DFT results

Q: What does BEEF-vdW give for ZnMg4S2TeSe2 in Cm?
A: The calculated energy gap is 1.66 eV.

Task: estimate the DFT (PBEsol) result for AlMg2Si in Amm2.
Answer: calculated energy gap 0.00 eV

Task: estimate the evGW@r2SCAN result for Cd4ZnSSe4 in Imm2.
Answer: calculated energy gap 1.73 eV

Task: estimate the HSEsol result for Na2GeN2 in I4/mmm (-1.5% biaxial strain in the (100) plane).
Answer: calculated energy gap 1.39 eV

Q: What does hybrid DFT (HSE06) give for In4PAsSb2 in R3m (at 1.5 GPa)?
A: The calculated energy gap is 0.00 eV.

Q: What does hybrid DFT (HSE06) give for rhombohedral potassium niobium oxide in R3m?
A: The calculated energy gap is 3.63 eV.

Q: What does HSE06+D3(BJ) give for ZrAg2Cl6 in R-3 (+2% biaxial strain in the (0001) plane, other dimensions held)?
A: The calculated energy gap is 4.10 eV.

Q: What does rVV10 give for SnZrScC in P6_3mc?
A: The calculated energy gap is 0.00 eV.

Q: What does DFT (LDA) give for NaN3 in R-3m?
A: The calculated energy gap is 3.86 eV.

Task: estimate the r2SCAN+D3(BJ) result for K2NiF4-type Rb2MgF4 in I4/mmm (+1% uniaxial strain along [100]).
Answer: calculated energy gap 7.40 eV

Task: estimate the HSE12 result for SrMg3Cd2 in P6/mmm.
Answer: calculated energy gap 0.00 eV

Q: What does r2SCAN+SOC give for CdAgCa2 in Fm-3m?
A: The calculated energy gap is 0.00 eV.

Q: What does PBE0-1/3+SOC give for Cd3Te2Cl2 in I2_13 (on the lattice of Hg3Te2Cl2)?
A: The calculated energy gap is 3.46 eV.

Q: What does hybrid DFT (HSE06) give for α-PbO2-type GeO2 in Pbcn?
A: The calculated energy gap is 3.98 eV.
As measured, GeO2 (rutile, P42/mnm) has a band gap of 4.68 eV.

Task: estimate the hybrid DFT (HSE06) result for In2AlMg in I-4m2.
Answer: calculated energy gap 0.00 eV

Q: What does DSH give for sodium iodate in Pmn2_1?
A: The calculated energy gap is 4.31 eV.

Q: What does hybrid DFT (HSE06) give for AuCuIn4 in P4/mmm?
A: The calculated energy gap is 0.00 eV.

Task: estimate the evGW0@r2SCAN result for gallium(III) arsenide in P4_2/mnm (+2.4% biaxial strain in the (001) plane).
Answer: calculated energy gap 1.07 eV
Experimentally, unstrained GaAs (phase not stated) has a band gap of 1.4 eV (direct, absorption edge).

Q: What does HSE06+D3(BJ) give for AlGaSeS in P3m1?
A: The calculated energy gap is 2.10 eV.

Task: estimate the hybrid DFT (HSE06) result for GaPt6Sb in Fm-3m.
Answer: calculated energy gap 0.00 eV

Q: What does hybrid DFT (HSE06) give for AlKCs2Cl6 in Fm-3m?
A: The calculated energy gap is 6.09 eV.

Q: What does optB88-vdW give for GeHf2Te3 in P-3m1?
A: The calculated energy gap is 0.00 eV.

Q: What does HISS give for In3Al3Co4Mn2 in I4/mmm?
A: The calculated energy gap is 0.00 eV.

Task: estimate the HISS result for CdPb4S3Se2 in I4mm (+2.25% biaxial strain in the (110) plane).
Answer: calculated energy gap 1.07 eV